{"compound": "ReSb5O12(SO4)4", "space_group": "P1", "method": "r2SCAN+rVV10", "V/N [Å³ per atom]": 12}